{"compound": "Sc4AlP5", "space_group": "I4/m", "system": "(310) surface", "method": "r2SCAN", "surface energy per unit area [J/m²]": 0.72}
{"compound": "Cs2HgSiTe4", "space_group": "C2/c", "system": "(20-1) surface", "method": "r2SCAN+rVV10", "surface energy per unit area [J/m²]": 0.27}
{"compound": "(110) CdSbAs surface", "space_group": "#33", "method": "r2SCAN", "surface energy per unit area [J/m²]": 0.35}
{"compound": "(001) AlSb surface", "space_group": "#55", "method": "r2SCAN+rVV10", "surface energy per unit area [J/m²]": 0.67}
{"compound": "Ca3(BO3)2", "space_group": "R-3c", "system": "(0001) surface", "method": "r2SCAN", "surface energy per unit area [J/m²]": 0.68}
{"compound": "(102) Cu3GeS4 surface", "space_group": "#121", "method": "r2SCAN+rVV10", "surface energy per unit area [J/m²]": 0.75}
{"compound": "(001) Ni4BeSi surface", "space_group": "#99", "method": "r2SCAN", "surface energy per unit area [J/m²]": 2.14}
{"compound": "(11-20) B6TeO12 surface", "space_group": "#168", "method": "r2SCAN", "surface energy per unit area [J/m²]": 0.34}
{"compound": "K6O", "space_group": "P63/m", "system": "(0001) surface", "method": "r2SCAN", "surface energy per unit area [J/m²]": 0.11}
{"compound": "(12-31) Pb4Bi3 surface", "space_group": "#176", "method": "r2SCAN+rVV10", "surface energy per unit area [J/m²]": 0.47}
{"compound": "(0001) CaGaC3 surface", "space_group": "#191", "method": "r2SCAN", "surface energy per unit area [J/m²]": 0.56}
{"compound": "(20-21) OsBe surface", "space_group": "#187", "method": "r2SCAN", "surface energy per unit area [J/m²]": 2.59}
{"compound": "(103) Ba6SrBi3F8 surface", "space_group": "#99", "method": "r2SCAN+rVV10", "surface energy per unit area [J/m²]": 0.57}
{"compound": "BaYAlTiO6", "space_group": "Pc", "system": "(001) surface", "method": "r2SCAN", "surface energy per unit area [J/m²]": 1.33}
{"compound": "(102) PbSn2GeTe4 surface", "space_group": "#8", "method": "r2SCAN+rVV10", "surface energy per unit area [J/m²]": 0.37}
{"compound": "(010) RbKPdP2 surface", "space_group": "#63", "method": "r2SCAN+rVV10", "surface energy per unit area [J/m²]": 0.39}
{"compound": "(0001) ZnBeMn2Ga4Mo3O16 surface", "space_group": "#156", "method": "r2SCAN", "remark": "may be polar", "surface energy per unit area [J/m²]": 1.06}
{"compound": "(30-32) Cu6ZnGe2 surface", "space_group": "#189", "method": "r2SCAN", "surface energy per unit area [J/m²]": 0.92}
{"compound": "(001) GeSi2O6 surface", "space_group": "#19", "method": "r2SCAN", "remark": "may be polar", "surface energy per unit area [J/m²]": 2.21}
{"compound": "Mo8BS16Br3", "space_group": "R32", "system": "(0001) surface", "method": "r2SCAN+rVV10", "surface energy per unit area [J/m²]": 0.13}
{"compound": "(11-21) KYCd2Te4 surface", "space_group": "#164", "method": "r2SCAN+rVV10", "surface energy per unit area [J/m²]": 0.50}
{"compound": "SF4", "space_group": "Fdd2", "system": "(111) surface", "method": "r2SCAN+rVV10", "surface energy per unit area [J/m²]": 0.09}
{"compound": "BaSr3Be4Si4", "space_group": "P-3m1", "system": "(0001) surface", "method": "r2SCAN", "surface energy per unit area [J/m²]": 0.92}
{"compound": "(331) TmPd2Sn surface", "space_group": "#225", "method": "r2SCAN", "surface energy per unit area [J/m²]": 1.25}
{"compound": "(102) ordered Hg0.5Cd0.5Te surface", "space_group": "#122", "method": "r2SCAN", "surface energy per unit area [J/m²]": 0.21}
{"compound": "cubic perovskite SrTaO3", "space_group": "Pm-3m", "system": "(221) surface", "method": "r2SCAN", "surface energy per unit area [J/m²]": 1.26}
{"compound": "TiNb6Al", "space_group": "R-3m", "system": "(02-21) surface", "method": "PBEsol", "surface energy per unit area [J/m²]": 2.42}
{"compound": "Co4Sn6Te3S3", "space_group": "R-3", "system": "(01-12) surface, no spin", "method": "r2SCAN", "remark": "may be polar", "surface energy per unit area [J/m²]": 0.85}
{"compound": "(10-1) ordered Cs3In0.5Ga0.5Sb2 surface", "space_group": "#11", "method": "r2SCAN", "surface energy per unit area [J/m²]": 0.13}
{"compound": "(102) ZrSi2 surface", "space_group": "#137", "method": "r2SCAN", "surface energy per unit area [J/m²]": 1.74}
{"compound": "(11-22) IrBO3 surface", "space_group": "#176", "method": "r2SCAN", "surface energy per unit area [J/m²]": 1.50}
{"compound": "LiAlSi", "space_group": "F-43m", "system": "(331) surface", "method": "r2SCAN", "remark": "perhaps lowered by a distortion", "surface energy per unit area [J/m²]": 0.44}